With r2SCAN+rVV10, we obtain for N substituting for O (NO) (site 1 of 3) in Ca2HfPbO6 in #14 (site fraction 1/24) a net spin moment of the cell of 1 μB and a largest spin moment on one atom of 0.738 μB.
Calculations on Ru substituting for Ta in Na3TaS4 in I-42m (1 in 5) with BEEF-vdW yield a net spin moment of the cell of 1 μB and a largest spin moment on one atom of 0.517 μB.
Calculations on a neutral Pb-on-Bi antisite (site 2 of 3) in PbBi3Fe3TiO12 in P1 (40-atom cell) with PBEsol (remark: not the ground state; doubtful: the cell isn't fully relaxed) yield a net spin moment of the cell of 28.74 μB and a largest spin moment on one atom of 3.592 μB.
Calculations on the neutral P vacancy (VP) (next to 4 In) in In5AlP2As4 in #156 (simulation box of 48 atoms) with HSE06 (remark: doubtful) yield a net spin moment of the cell of 0.500 μB and a largest spin moment on one atom of 0.056 μB.
With BEEF-vdW, we obtain for W substituting for Bi (WBi) (next to 3 S) in sulphotsumoite (Bi3Te2S) (x_W = 4.17%) (remark: doubtful: the moment doesn't fit the electron count, so bands are partly filled on this k-mesh) a net spin moment of the cell of 2.327 μB and a largest spin moment on one atom of 0.956 μB.
Calculations on a neutral H interstitial in KSrRhH6 in F-43m (36-atom cell) with TASK yield a net spin moment of the cell of 1 μB and a largest spin moment on one atom of 0.347 μB.
Calculations on neutral interstitial P (P_i) in Al3PAs2 in #119 (simulation box of 30 atoms) with AM05 (remark: doubtful) yield a net spin moment of the cell of 0.402 μB and a largest spin moment on one atom of 0.049 μB.
With N12, we obtain for Ga substituting for Sn (GaSn) in SnTiO3 in #2 (site fraction 1/6) a net spin moment of the cell of 0.905 μB and a largest spin moment on one atom of 0.284 μB.
With r²SCAN, we obtain for Br substituting for S (BrS) (site 1 of 3) in copper zinc tin sulphide (Cu2ZnSnS4) in #31 (site fraction 1/16) a net spin moment of the cell of 0.986 μB and a largest spin moment on one atom of 0.159 μB.
With r²SCAN, we obtain for Al substituting for Si (AlSi) (site 2 of 2) in Mg3Y2Si3N8 in #6 (site fraction 1/6) a net spin moment of the cell of 1 μB and a largest spin moment on one atom of 0.298 μB.
With HISS, we obtain for Mn substituting for Fe (site 1 of 2) in Sr2LaFe3O9 in P-3m1 (1 in 9) a net spin moment of the cell of 38 μB and a largest spin moment on one atom of 3.909 μB.
With r²SCAN, we obtain for I substituting for Se (ISe) (site 1 of 3) in ZrSn4S7Se3 in #156 (site fraction 1/9) (remark: doubtful) a net spin moment of the cell of 0.341 μB and a largest spin moment on one atom of 0.032 μB.